First-principles data

* amorphous HfO2 with 6.7 OH per nm², bis(cyclopentadienyl)cobalt adsorbed, 1.19 nm² cell: transition-state theory on r²SCAN+rVV10 (remark: not checked against measurements; one patch of a glass that a learned potential made) Arrhenius activation energy for molecular desorption (250 °C) 0.93 eV, log10 of the desorption prefactor of the molecularly adsorbed species in s⁻¹ at 250 °C 16.9, log10 of the rate constant for non-dissociative desorption in s⁻¹ at 150 °C 5.9, log10 of the rate constant for non-dissociative desorption in s⁻¹ at 250 °C 8.0, log10 of the rate constant for non-dissociative desorption in s⁻¹ at 350 °C 9.4, log10 of the rate constant for non-dissociative desorption in s⁻¹ at 450 °C 10.4